DFT results

| Compound | Space group | Case | Method | Remark | Result |
|---|---|---|---|---|---|
| ordered InSe0.75S0.25 | P3m1 | +2% (0001) biaxial strain, out-of-plane dimension fixed | LDA | - | strain energy per atom 6.442 meV per atom; average in-plane stress (tensile positive) 1.781 GPa |
| In3Ga5Se6S2 | P3m1 | +2% biaxial strain in the (0001) plane | rev-vdW-DF2 | - | strain energy per atom 5.670 meV per atom; average in-plane stress (tensile positive) 1.766 GPa |
| ordered CdS0.5Te0.5 | Cm | +3% (010) biaxial strain, out-of-plane dimension fixed | r2SCAN | doubtful | strain energy per atom 15.99 meV per atom |
| HfSiC2 | R3m | -1.5% biaxial strain parallel to (0001) | PBEsol | doubtful | strain energy per atom 6.632 meV per atom |
| ordered SnS1.5Se0.5 | Ima2 | +2% (001) biaxial strain, out-of-plane dimension fixed | PBEsol | - | strain energy per atom 5.255 meV per atom; average in-plane stress (tensile positive) 1.764 GPa |
| Li4AlTaO6 | Amm2 | +1.5% biaxial strain parallel to (100) | PET-MAD-S 1.6 (machine-learned potential) | - | strain energy per atom 1.890 meV per atom; average in-plane stress (tensile positive) 1.877 GPa |
| Ga3AlAs3Sb | P3m1 | -1.2% biaxial strain in the (10-10) plane | PBEsol | - | strain energy per atom 2.790 meV per atom; average in-plane stress (tensile positive) -1.540 GPa |
| WMo3Te8 | Pmm2 | +1% uniaxial strain along [001] | rev-vdW-DF2 | - | strain energy per atom 0.879 meV per atom; applied uniaxial stress (σ > 0 for tension) 1.127 GPa |
| FeTi2S4 | C2/m | +1% biaxial strain parallel to (001) | LDA | - | strain energy per atom 2.510 meV per atom; average in-plane stress (tensile positive) 2.792 GPa |
| Ge2BiSb3Te8 | Pm | applied [100]–[010] shear of +2.25% | MACE-MPA-0 (machine-learned potential) | - | strain energy per atom 0.692 meV per atom; shearing stress 0.316 GPa |
| PbSnS2 | R-3m | +1.5% biaxial strain in the (11-20) plane | PBEsol | - | strain energy per atom 3.639 meV per atom; average in-plane stress (tensile positive) 1.590 GPa |
| ordered In0.5Ga0.5Sb | P3m1 | under uniaxial strain of +1.5% in the [1-100] direction | PBE | - | strain energy per atom 1.354 meV per atom; applied uniaxial stress (σ > 0 for tension) 0.903 GPa |